Simulation summary

Compound  Symmetry  System  Theory  Remark  Result
carborundum (SiC)  P63mc  interstitial sodium at an a-type threading edge dislocation (TED), 4H crystal, dislocation running along [0001], b = 1/3⟨11-20⟩, plane of glide (1-100), energetically preferred core of those found, line coverage of one defect per 10.1 Å  dielectric-dependent r²SCAN hybrid on r²SCAN geometries  the same calculation in r2SCAN missed its lab check in Si; the clean core has a lower form, which was corrected for; may not be converged with the cell's size; a better reconstructed core would probably bind less  binding energy to the dislocation (positive = attractive) for a mid-gap Fermi level, charge state -1 at the core and +1 in the bulk 5.96 eV
gallium monoarsenide (GaAs)  F-43m  As_Ga at the As core of the vacancy-type Frank partial, 1/3⟨111⟩ partial dislocation, line along ⟨110⟩, fault in the (111) plane, core configuration of lowest energy found, periodic images of the defect 16.0 Å apart along the line  dielectric-dependent r²SCAN hybrid on r²SCAN geometries  the same calculation in r2SCAN missed its lab check in Si; the clean core has a lower form, which was corrected for  binding energy to the dislocation (positive = attractive) for a mid-gap Fermi level, charge state 0 at the core and +1 in the bulk 1.46 eV
elemental silicon (Si)  Fd-3m  Zr substituting for Si at the 90° Shockley partial, Burgers vector 1/6⟨112⟩, line along ⟨110⟩, glide plane (111), core structure: glide set, with the double-period reconstruction, one defect per 15.4 Å of line  HSE06 on r²SCAN geometries  the same calculation in r2SCAN missed its lab check  defect–dislocation interaction energy, attraction counted as positive, Fermi energy 0.09 eV above the valence band edge 1.52 eV; defect–dislocation interaction energy, attraction counted as positive, Fermi energy 0.97 eV above the valence band edge 1.52 eV
ZnS  F-43m  interstitial Ag at the S core of the 30° Shockley partial, Burgers vector 1/6⟨112⟩, line along ⟨110⟩, glide plane (111), core structure: glide set, unreconstructed, one defect per 15.2 Å of line  HSE06 on r²SCAN geometries  the same calculation in r2SCAN missed its lab check in Si; includes the potential of a charged line, which depends on the cell  defect–dislocation binding energy for q = +1, positive for attraction 2.22 eV
Ge  Fd-3m  interstitial Cl at the 90° Shockley partial, Burgers vector 1/6⟨112⟩, line along ⟨110⟩, glide plane (111), core structure: glide set, with the single-period reconstruction, one defect per 16.1 Å of line  HSE06 on r²SCAN geometries  the same calculation in r2SCAN missed its lab check in Si; the clean core has a lower form, which was corrected for; the core shifts or is rebuilt, so it depends on the defects' spacing; an electronic state is unsure; may include the metastable core's own relaxation  defect–dislocation binding energy for q = +1, positive for attraction 1.45 eV
AlN  P63mc  Ca on Al's site at the threading mixed (a+c) dislocation, Burgers vector 1/3⟨11-23⟩, line along [0001], glide plane (1-100), lowest core structure found, one defect per 10.0 Å of line  HSE06 on r²SCAN geometries  the same calculation in r2SCAN missed its lab check in Si; may not be converged with the cell's size  defect–dislocation binding energy for q = -1, positive for attraction 2.90 eV; defect–dislocation binding energy for q = +1, positive for attraction 5.01 eV; defect–dislocation binding energy for q = 0, positive for attraction 3.75 eV
indium monophosphide (InP)  F-43m  V_P at the P core of the Lomer edge dislocation, Burgers vector 1/2⟨110⟩, line along ⟨110⟩, glide plane (001), core structure: 5/7 ring, one defect per 16.7 Å of line  DFT-r2SCAN  this method missed its lab check in Si; includes the potential of a charged line, which depends on the cell; the crystal between the cell's cores is strongly sheared  defect–dislocation binding energy for q = +1, positive for attraction 1.22 eV
gallium mononitride (GaN)  P63mc  As_N at a perfect a-type screw dislocation in the basal plane, Burgers vector 1/3⟨11-20⟩, line along ⟨11-20⟩, core structure: shuffle set, in the middle of a six-membered ring, one defect per 12.7 Å of line  DFT-r2SCAN  this method missed its lab check in Si  defect–dislocation interaction energy, attraction counted as positive, Fermi energy 0.16 eV above the valence band edge 2.33 eV; defect–dislocation interaction energy, attraction counted as positive, Fermi energy 2.15 eV above the valence band edge 1.28 eV
elemental tantalum (Ta)  Im-3m  substitutional Ir (Ta site) at the 1/2⟨111⟩ dislocation of screw character, 1/2⟨111⟩ dislocation, line along ⟨111⟩, one defect every 8.5 Å along the dislocation  RPBE on PBEsol geometries  the same calculation in r2SCAN missed its lab check; only the best place tried, as it's hardly bound or is repelled  segregation energy to the dislocation, sign chosen so that positive means attraction -0.05 eV